DFT results

Within r2SCAN, Ca6Rh2In (Immm) is found to have a magnetic moment of 0.00 μB per atom.
the silver zinc manganese oxide Ag2ZnMnO4 (P2/c) was studied in r2SCAN+U, where its magnetic moment equals 0.00 μB per atom.
Within r2SCAN+rVV10, Bi3PTe2 (C2/c) is found to have a magnetic moment of 0.00 μB per atom.
Within r2SCAN+rVV10, Li5Ti8O16 (P1) is found to have a magnetic moment of 0.00 μB per atom.
Within r2SCAN, the zirconium titanium oxide ZrTi2O6 (P1) is found to have a magnetic moment of 0.00 μB per atom.
Within HSE06, the calcium tin telluride Ca3SnTe4 (R-3m) is found to have a magnetic moment of 0.00 μB per atom.
Li2Sr2Ge5O13 (P-1) was studied in r2SCAN, where its magnetic moment equals 0.00 μB per atom.
HfZrTi2Sb2 (I4mm) was studied in PBEsol, where its magnetic moment equals 0.00 μB per atom.
Within r2SCAN, the barium arsenide Ba7As3 (P63mc) (remark: the magnetic order is undecided) is found to have a magnetic moment of 0.10 μB per atom.
Within HSE06, the potassium zinc selenide K2Zn3Se4 (Ibam) is found to have a magnetic moment of 0.00 μB per atom.
Na2SnS3 (Cmc21) was studied in r2SCAN, where its magnetic moment equals 0.00 μB per atom.
Within HSE06, the lanthanum scandium oxide La3Sc5O12 (Ia-3d) is found to have a magnetic moment of 0.00 μB per atom.
the barium mercury sulfide Ba2HgS3 (Pnma) was studied in r2SCAN+rVV10, where its magnetic moment equals 0.00 μB per atom.
the Zr-Zn-Bi compound Zr6ZnBi2 (P-62m) was studied in r2SCAN, where its magnetic moment equals 0.00 μB per atom.
Within r2SCAN+rVV10, Mo2SBr2 (Cmcm) is found to have a magnetic moment of 0.00 μB per atom.
Within r2SCAN, NiZnSb (F-43m) is found to have a magnetic moment of 0.00 μB per atom.
Within PBE0, the sodium indium tungsten oxide NaInW2O8 (P2/c) is found to have a magnetic moment of 0.00 μB per atom.
Within HSE06, the cerium zirconium oxide Ce3ZrO8 (P4/mmm) is found to have a magnetic moment of 0.00 μB per atom.
rock-salt NbC (Fm-3m) was studied in r2SCAN+rVV10, where its magnetic moment equals 0.00 μB per atom.
Within r2SCAN+rVV10, PrAsSe (P4/nmm) (remark: 4f moments left out) is found to have a magnetic moment of 0.00 μB per atom.
the lanthanum indium carbide La9In3C2 (P4/mmm) was studied in r2SCAN, where its magnetic moment equals 0.00 μB per atom.
YMg3Rh (Cmcm) was studied in r2SCAN, where its magnetic moment equals 0.00 μB per atom.
Within r2SCAN+rVV10, the potassium barium oxide KBa2O (Cmme) is found to have a magnetic moment of 0.00 μB per atom.
Within r2SCAN, Hf3ZnN (Cmcm) is found to have a magnetic moment of 0.00 μB per atom.
the calcium vanadium oxide Ca2V3O8 (C2/m) was studied in r2SCAN+U (remark: the magnetic order is undecided), where its magnetic moment equals 0.23 μB per atom.
Sr2Al (C2/m) was studied in optB86b-vdW, where its magnetic moment equals 0.00 μB per atom.
Within r2SCAN, La2Pd15In2 (R-3m) is found to have a magnetic moment of 0.00 μB per atom.
Within r2SCAN, face-centered cubic Sm (remark: 4f moments left out) is found to have a magnetic moment of 0.00 μB per atom.
Ba2Sr6MnTi7O24 (Cmm2) was studied in r2SCAN+U, where its magnetic moment equals 0.00 μB per atom.
the Hf-Rh-Ga compound Hf6Rh7Ga16 (Fm-3m) was studied in r2SCAN, where its magnetic moment equals 0.00 μB per atom.
Within PBEsol, the Zr-Pd-Zn compound Zr6PdZn (Pm-3) is found to have a magnetic moment of 0.00 μB per atom.
Within r2SCAN, YHf2N2 (Immm) is found to have a magnetic moment of 0.00 μB per atom.